First-principles data

* amorphous oxide of Ga and Zn in the atomic ratio 1:2, Zn atom (with a share of the trapped electrons; neighbours O at 1.94 and 1.94 Å; nearest metal Ga at 2.47 Å; 1.29 Å from the defect) at an O vacancy (charge 0; the missing O was bonded to 1 Ga and 2 Zn; nearest metals Zn at 1.3 Å, Ga at 1.6 Å, Zn at 2.2 Å, Zn at 3.4 Å and Ga at 3.4 Å): r2SCAN (remark: such values missed their lab check; a learned potential made the glass) C_Q(⁶⁷Zn) 41.8 MHz, η_Q 0.34
* amorphous oxide of Ga and Zn in the atomic ratio 1:5, Zn atom (bonded to 4 O; 3.75 Å from the defect) at an O vacancy holding one H (charge -1; as H on metal; the missing O was bonded to 4 Zn; nearest metals Zn at 1.6 Å, Zn at 1.7 Å, Zn at 1.7 Å, Zn at 2.2 Å and Zn at 3.5 Å): r2SCAN (remark: such values missed their lab check; a learned potential made the glass; metals trap two of the electrons, and in HSE06 such forms are almost never as stable as charge +1) C_Q(⁶⁷Zn) 20.3 MHz, η_Q 0.46
* amorphous oxide of Ga and Zn in the atomic ratio 1:1, Zn atom (bonded to 4 O at 1.92 to 2.15 Å), melt-quench model no. 3, without defects: r2SCAN with semicore states (remark: such values missed their lab check; a learned potential made the glass) C_Q(⁶⁷Zn) -25.2 MHz
* amorphous oxide of In and Zn in the atomic ratio 1:5, Zn atom (bonded to 4 O; 2.59 Å from the defect) at interstitial H (charge -1; as H on metal; nearest metals Zn at 1.7 Å, Zn at 1.7 Å, Zn at 2.1 Å, Zn at 2.6 Å and In at 3.1 Å): r2SCAN (remark: such values missed their lab check; a learned potential made the glass; usually not the lowest form at this charge) C_Q(⁶⁷Zn) 13.8 MHz, η_Q 0.09
* amorphous In-Zn oxide (In:Zn = 1:2), Zn atom (bonded to 5 O; to 4 O without the defect; 2.49 Å from the defect) at interstitial H (charge -1; as a hydroxyl; nearest metals Zn at 2.4 Å, Zn at 2.5 Å, Zn at 2.5 Å, Zn at 2.5 Å and In at 3.1 Å): r2SCAN (remark: such values missed their lab check; a learned potential made the glass; it may ionize in a larger cell; metals trap two of the electrons, and in HSE06 such forms are almost never as stable as charge +1; includes a lasting rearrangement of the glass) C_Q(⁶⁷Zn) -18.0 MHz, η_Q 0.15